DFT results

[r2SCAN] tetragonal CaPt2SnSi in P4/nmm, no. 129: mean Bader charge (Ca) = 1.46 e, mean Bader charge (Pt) = -1.49 e, mean Bader charge (Sn) = 0.42 e, mean Bader charge (Si) = 1.10 e
[r2SCAN+U] triclinic Pb2Mn2CrO9 in P-1, no. 2: mean Bader charge (Pb) = 1.55 e, mean Bader charge (Mn) = 1.99 e, mean Bader charge (Cr) = 2.17 e, mean Bader charge (O) = -1.03 e
[r2SCAN] orthorhombic Mg5Pt6In in Immm, no. 71: mean Bader charge (Mg) = 1.63 e, mean Bader charge (Pt) = -1.48 e, mean Bader charge (In) = 0.75 e
[r2SCAN+rVV10] La2I5 in P21/m: mean Bader charge (La) = 1.66 e, mean Bader charge (I) = -0.66 e
[r2SCAN] monoclinic CaNb10O18 in Pc, no. 7: mean Bader charge (Ca) = 1.68 e, mean Bader charge (Nb) = 2.10 e, mean Bader charge (O) = -1.26 e
[r2SCAN+rVV10] tetragonal ordered CsBr0.2Cl0.8 in I4/m, no. 87: mean Bader charge (Cs) = 0.85 e, mean Bader charge (Br) = -0.83 e, mean Bader charge (Cl) = -0.86 e
[r2SCAN+U] AgCuZnF6 in C2/c: mean Bader charge (Ag) = 1.29 e, mean Bader charge (Cu) = 1.45 e, mean Bader charge (Zn) = 1.53 e, mean Bader charge (F) = -0.71 e
[r2SCAN] La8Ir4In in C2/m: mean Bader charge (La) = 1.18 e, mean Bader charge (Ir) = -1.97 e, mean Bader charge (In) = -1.53 e
[r2SCAN] orthorhombic PdCu5Ge2 in Pbam, no. 55: mean Bader charge (Pd) = -0.43 e, mean Bader charge (Cu) = 0.08 e, mean Bader charge (Ge) = 0.01 e
[r2SCAN+rVV10] β-K2Te2: mean Bader charge (K) = 0.79 e, mean Bader charge (Te) = -0.79 e
[r2SCAN+U] trigonal KCrMo2O8 in P-3m1, no. 164: mean Bader charge (K) = 0.89 e, mean Bader charge (Cr) = 2.01 e, mean Bader charge (Mo) = 2.78 e, mean Bader charge (O) = -1.06 e
[r2SCAN] orthorhombic Mg2Zr3PdPt2Al in Amm2, no. 38: mean Bader charge (Mg) = 1.51 e, mean Bader charge (Zr) = 1.57 e, mean Bader charge (Pd) = -3.11 e, mean Bader charge (Pt) = -2.98 e, mean Bader charge (Al) = 1.32 e
[r2SCAN] tetragonal ScGa6 in P4/nbm, no. 125: mean Bader charge (Sc) = 1.50 e, mean Bader charge (Ga) = -0.25 e
[r2SCAN+rVV10] triclinic LiAg2IBr6 in P1, no. 1: mean Bader charge (Li) = 0.91 e, mean Bader charge (Ag) = 0.54 e, mean Bader charge (I) = 0.74 e, mean Bader charge (Br) = -0.45 e
[r2SCAN] hexagonal La3Co3Ag in P6_3/m, no. 176: mean Bader charge (La) = 1.08 e, mean Bader charge (Co) = -0.66 e, mean Bader charge (Ag) = -1.26 e
[r2SCAN+rVV10] AuInZrTe3 in P21/m: mean Bader charge (Au) = -0.38 e, mean Bader charge (In) = 0.58 e, mean Bader charge (Zr) = 1.76 e, mean Bader charge (Te) = -0.65 e
[r2SCAN+rVV10] tetragonal K2PtBr4 in P4/mmm, no. 123: mean Bader charge (K) = 0.85 e, mean Bader charge (Pt) = 0.32 e, mean Bader charge (Br) = -0.50 e
[r2SCAN] hexagonal Al5O7(OH) in P6_3mc, no. 186: mean Bader charge (Al) = 2.59 e, mean Bader charge (O) = -1.70 e, mean Bader charge (H) = 0.66 e
[r2SCAN] monoclinic Rh3CuB2 in C2/m, no. 12: mean Bader charge (Rh) = -0.18 e, mean Bader charge (Cu) = 0.18 e, mean Bader charge (B) = 0.19 e
[r2SCAN] orthorhombic Y5Ni6In11 in Cmmm, no. 65: mean Bader charge (Y) = 1.62 e, mean Bader charge (Ni) = -0.81 e, mean Bader charge (In) = -0.30 e
[r2SCAN] rhombohedral Pd3Ag2 in R-3m, no. 166: mean Bader charge (Pd) = -0.05 e, mean Bader charge (Ag) = 0.07 e
[r2SCAN] tetragonal Sr2Fe2OSe2F2 in I4/mmm, no. 139: mean Bader charge (Sr) = 1.63 e, mean Bader charge (Fe) = 1.14 e, mean Bader charge (O) = -1.35 e, mean Bader charge (Se) = -1.23 e, mean Bader charge (F) = -0.87 e
[r2SCAN] monoclinic Y4SiAsS2 in P2/m, no. 10: mean Bader charge (Y) = 1.78 e, mean Bader charge (Si) = -2.10 e, mean Bader charge (As) = -1.90 e, mean Bader charge (S) = -1.56 e
[r2SCAN+rVV10] C10H7N5O2 in Cc: mean Bader charge (C) = 0.32 e, mean Bader charge (H) = 0.23 e, mean Bader charge (O) = -0.50 e, mean Bader charge (N) = -0.76 e
[r2SCAN+rVV10] C16H12I2MnN8 in C2/c: mean Bader charge (Mn) = 1.37 e, mean Bader charge (C) = 0.56 e, mean Bader charge (N) = -1.30 e, mean Bader charge (H) = 0.12 e, mean Bader charge (I) = -0.66 e
[r2SCAN] orthorhombic TaRu6Ga5 in Cmmm, no. 65: mean Bader charge (Ta) = 1.47 e, mean Bader charge (Ru) = -0.66 e, mean Bader charge (Ga) = 0.50 e
[r2SCAN+U] Li2CuFeO4 in P2/m: mean Bader charge (Li) = 0.90 e, mean Bader charge (Cu) = 1.37 e, mean Bader charge (Fe) = 1.88 e, mean Bader charge (O) = -1.26 e
[r2SCAN] monoclinic Ag2Pd(NO2)4 in P2_1/c, no. 14: mean Bader charge (Ag) = 0.76 e, mean Bader charge (Pd) = 0.83 e, mean Bader charge (N) = 0.49 e, mean Bader charge (O) = -0.54 e
[r2SCAN] monoclinic Sr3Pt2Ge4 in C2/m, no. 12: mean Bader charge (Sr) = 1.39 e, mean Bader charge (Pt) = -1.32 e, mean Bader charge (Ge) = -0.38 e
[r2SCAN] cubic MgGaAl in F-43m, no. 216: mean Bader charge (Mg) = 1.57 e, mean Bader charge (Ga) = -2.50 e, mean Bader charge (Al) = 0.93 e
[r2SCAN] monoclinic SrIr2Sb2 in P2_1/m, no. 11: mean Bader charge (Sr) = 1.43 e, mean Bader charge (Ir) = -1.07 e, mean Bader charge (Sb) = 0.36 e
[r2SCAN] orthorhombic SrMg2Ir in Cmcm, no. 63: mean Bader charge (Sr) = 1.26 e, mean Bader charge (Mg) = 1.18 e, mean Bader charge (Ir) = -3.63 e